In2Al3P3As2 (010) (Imm2, No. 44) (8.1 Å thick film) was studied in r2SCAN+D3(BJ)-ATM, where its EA equals 4.13 eV.
Within LDA, the (110) face of rutile (TiO2) (13.0 Å thick film) is found to have an EA of 5.66 eV. Experimentally, TiO2 (rutile, P42/mnm) has an electron affinity of 4 eV (single crystal, vacuum-reduced n-type, derived using Au work function 4.9 eV, Au Schottky barrier height).
Within r2SCAN, a sheet of P2S3 (Pmn21) (4 layers) is found to have an EA of 3.61 eV.
An ultrathin sheet of SnHfSe3 (P21/m, No. 11) (1-layer slab) was studied in HSE06, where its EA equals 4.62 eV.
Within HSE06, Ga2Al3PAs4 (11-20) (R3m, No. 160) (6.0 Å thick film) is found to have an EA of 4.81 eV.
An ultrathin sheet of P2WO8 (P-3m1, No. 164) (1-layer slab) was studied in HSE06, where its EA equals 8.10 eV.
Within PBEsol+D3, an ultrathin sheet of InSbS2Se (P21/m, No. 11) (layer count 2) is found to have an EA of 4.12 eV.
Within r2SCAN+D3(BJ)-ATM, Bi2Si2O7 (110) (C2/m, No. 12) (11.1 Å thick film) is found to have an EA of 3.15 eV.
Cs2CdAsH (010) (P21/m, No. 11) (6.7 Å thick film) was studied in r2SCAN, where its EA equals 1.28 eV.
RaCd2Sb2 (11-20) (P-3m1, No. 164) (12.0 Å thick film) was studied in PBEsol, where its EA equals 3.34 eV.
Na5HCl4 (100) (I4/mmm, No. 139) (7.8 Å thick film) was studied in PBEsol+D3(BJ), where its EA equals 1.89 eV.
HfZr2S6 (11-20) (P-3m1, No. 164) (9.4 Å thick film) was studied in PBEsol, where its EA equals 5.06 eV.
Within r2SCAN+D3(BJ), an ultrathin sheet of GaS2 (P-1, No. 2) (layer count 2) is found to have an EA of 3.77 eV.
The (100) surface of SnGe2 (I-4m2) (6.3 Å film, hydrogen-capped) was studied in r2SCAN, where its EA equals 3.64 eV.
Within rVV10, a sheet of Hf2PtSe3Te3 (Cm) (1 layer) is found to have an EA of 4.61 eV.
Within LDA, the (10-10) surface of In5AlAs6 (P31m) (19.1 Å film) is found to have an EA of 4.62 eV.
Fr2TaOCl5 (100) (I4mm, No. 107) (10.6 Å thick film) was studied in HSE06, where its EA equals 3.56 eV.
ZnBr2 (110) (I-42d, No. 122) (8.2 Å thick film) was studied in SOGGA, where its EA equals 3.80 eV.
CdTiTeO6 (11-20) (P312, No. 149) (7.7 Å thick film) was studied in r2SCAN+D3(BJ)-ATM, where its EA equals 5.33 eV.
Within r2SCAN+D3(BJ), an ultrathin sheet of PtNiS4 (P2/m, No. 10) (1-layer slab) is found to have an EA of 5.54 eV.
Within sX-LDA, Sr2CeO4 (100) (Pbam, No. 55) (12.1 Å thick film) is found to have an EA of 2.88 eV.
Within SOGGA, the (001) surface of HgPb2Br4 (C2/m) (21.7 Å film) is found to have an EA of 4.51 eV.
Within r2SCAN, CdHg4SeTe4 (010) (Imm2, No. 44) (6.8 Å thick film) is found to have an EA of 4.36 eV.
Within PBEsol, the (100) surface of LiO3 (Imm2) (5.4 Å film) is found to have an EA of 4.70 eV.
The (100) surface of AlB2P2As (C2) (15.4 Å film) was studied in HSE12s+SOC, where its EA equals 4.21 eV.
Within r2SCAN+SOC, In4AlPSb4 (100) (Imm2, No. 44) (4.4 Å thick film) is found to have an EA of 3.71 eV.
SrCa2Te3 (001) (Immm, No. 71) (13.6 Å thick film) was studied in vdW-DF3-opt2, where its EA equals 3.29 eV.
SrAuP (11-20) (P63/mmc, No. 194) (4.3 Å thick film) was studied in PBEsol, where its EA equals 2.81 eV.
Within PBEsol, MgCd2HgTe4 (11-20) (P3m1, No. 156) (11.5 Å thick film) is found to have an EA of 4.02 eV.
CsCNSe (100) (Pnma, No. 62) (8.1 Å thick film) was studied in SCAN+rVV10, where its EA equals 1.27 eV.
Within PBEsol, the (010) surface of Pb2CdSe2Te (Immm) (6.1 Å film) is found to have an EA of 3.96 eV.
BaTiO3 (001) (C2/c, No. 15) (5.9 Å thick film) was studied in PBEsol, where its EA equals 1.77 eV. In the lab, BaTiO3 (P4mm) shows an electron affinity of 3.82 eV.